Simulation summary

* rhombohedral BAlAsSb (R3m, #160): WC density of states within about 0.2 eV of the Fermi level 0.234 states/eV per atom, mean Fermi velocity 4.962 10⁵ m/s
* rhombohedral InBP2 (R3m, #160), -2.4% (0001) biaxial strain: DFT-PBE density of states within about 0.2 eV of the Fermi level 0.150 states/eV per atom, energy relative to the unstrained cell 10.22 meV/atom, mean in-plane stress, positive in tension -3.348 GPa, mean Fermi velocity 3.891 10⁵ m/s
* Ge3Sn2C3 (P3m1), at 2 GPa: DFT (LDA) density of states within about 0.2 eV of the Fermi level 0.310 states/eV per atom
* trigonal MoZrHf2N4 (P3m1, #156), under 10 GPa: revPBE density of states within about 0.2 eV of the Fermi level 0.382 states/eV per atom